Simulation summary

P3121 Te(10-10) on Fddd Sc2Se3(111)
functional: r2SCAN+rVV10 with HSE06 band edges
hole barrier from Te into Sc2Se3: 0.836 eV
electron barrier from Sc2Se3 into Te: -0.00125 eV

F-43m AlP(110)/Pbca ZnAs(010) stack
functional: r2SCAN+rVV10
interface separation energy: 1.16 J/m2
smallest cross-interface atomic separation: 2.30 angstrom
interfacial dipole: 0.329 eV